DFT results

Sc6HfS8 (#225) | r2SCAN meta-GGA | reflectance (450 nm) 5 % | reflectance (550 nm) 42 % | reflectance (633 nm) 64 % | reflectance (650 nm) 67 %
La2Ir2Al (#64) | r2SCAN meta-GGA | reflectance (450 nm) 52 % | reflectance (550 nm) 49 % | reflectance (633 nm) 49 % | reflectance (650 nm) 50 %
Ba2YHfO6 (#225) | r2SCAN meta-GGA | reflectance (450 nm) 9 % | reflectance (550 nm) 7 % | reflectance (633 nm) 6 % | reflectance (650 nm) 6 %
scandium trialuminide (ScAl3) (#166) | r2SCAN meta-GGA | reflectance (450 nm) 59 % | reflectance (550 nm) 60 % | reflectance (633 nm) 61 % | reflectance (650 nm) 61 %
BaCaN (#160) | r2SCAN+rVV10 | reflectance (450 nm) 28 % | reflectance (550 nm) 25 % | reflectance (633 nm) 22 % | reflectance (650 nm) 20 %
Li4RuPdGa2 (#115) | r2SCAN meta-GGA | reflectance (450 nm) 59 % | reflectance (550 nm) 63 % | reflectance (633 nm) 68 % | reflectance (650 nm) 68 %
Mg2Pd9Au (#123) | r2SCAN meta-GGA | reflectance (450 nm) 60 % | reflectance (550 nm) 62 % | reflectance (633 nm) 64 % | reflectance (650 nm) 66 %
Sr2NiCuGe4 (Amm2) | r2SCAN meta-GGA | reflectance (450 nm) 43 % | reflectance (550 nm) 39 % | reflectance (633 nm) 46 % | reflectance (650 nm) 45 %
Sc4Ni2CuZn (R-3m) | r2SCAN meta-GGA | reflectance (450 nm) 40 % | reflectance (550 nm) 36 % | reflectance (633 nm) 33 % | reflectance (650 nm) 34 %
CaRh2GaSi (#107) | r2SCAN meta-GGA | reflectance (450 nm) 47 % | reflectance (550 nm) 50 % | reflectance (633 nm) 52 % | reflectance (650 nm) 52 %
PrPd2Al (#62) | r2SCAN meta-GGA | reflectance (450 nm) 52 % | reflectance (550 nm) 54 % | reflectance (633 nm) 56 % | reflectance (650 nm) 57 %
RhAu2Zn8 (#12) | r2SCAN meta-GGA | reflectance (450 nm) 56 % | reflectance (550 nm) 72 % | reflectance (633 nm) 74 % | reflectance (650 nm) 75 %
Sc2RuAuC (#123) | r2SCAN meta-GGA | reflectance (450 nm) 42 % | reflectance (550 nm) 45 % | reflectance (633 nm) 52 % | reflectance (650 nm) 53 %
La2Tc2Br (#194) | r2SCAN+rVV10 | reflectance (450 nm) 42 % | reflectance (550 nm) 44 % | reflectance (633 nm) 46 % | reflectance (650 nm) 48 %
Zr3Pd2Ga4 (#12) | r2SCAN meta-GGA | reflectance (450 nm) 48 % | reflectance (550 nm) 51 % | reflectance (633 nm) 51 % | reflectance (650 nm) 52 %
Hg2AuInS4 (#121) | r2SCAN+rVV10 | reflectance (450 nm) 25 % | reflectance (550 nm) 29 % | reflectance (633 nm) 28 % | reflectance (650 nm) 27 %
Ba2Zn7In (#115) | r2SCAN meta-GGA | reflectance (450 nm) 53 % | reflectance (550 nm) 66 % | reflectance (633 nm) 66 % | reflectance (650 nm) 66 %
FeIr4Ga3 (#123) | r2SCAN meta-GGA | reflectance (450 nm) 49 % | reflectance (550 nm) 48 % | reflectance (633 nm) 48 % | reflectance (650 nm) 48 %
Pt3In2Sb (Cmcm) | r2SCAN meta-GGA | reflectance (450 nm) 50 % | reflectance (550 nm) 56 % | reflectance (633 nm) 60 % | reflectance (650 nm) 61 %
CsCl-type PdAl | r2SCAN meta-GGA | reflectance (450 nm) 27 % | reflectance (550 nm) 48 % | reflectance (633 nm) 90 % | reflectance (650 nm) 92 %
ThIr2Ge2 (#129) | r2SCAN meta-GGA | reflectance (450 nm) 48 % | reflectance (550 nm) 43 % | reflectance (633 nm) 48 % | reflectance (650 nm) 48 %
Sr2AuAl7 (#99) | r2SCAN meta-GGA | reflectance (450 nm) 59 % | reflectance (550 nm) 60 % | reflectance (633 nm) 60 % | reflectance (650 nm) 60 %
HfTiZnIn (#99) | r2SCAN meta-GGA | reflectance (450 nm) 47 % | reflectance (550 nm) 49 % | reflectance (633 nm) 52 % | reflectance (650 nm) 52 %
Y2CuSi3 (#44) | r2SCAN meta-GGA | reflectance (450 nm) 48 % | reflectance (550 nm) 48 % | reflectance (633 nm) 49 % | reflectance (650 nm) 50 %